First-principles data

Calculations on interstitial H in amorphous InGaZnO4 of low density (4.75 g/cm³) (168-atom sample no. 7) with DD-PBE0 (remark: a learned potential made the glass; the activation energy is too high, to judge by measurements) yield a minimax barrier for long-range diffusion starting at the lowest-energy site, charge state +1 of 1.65 eV.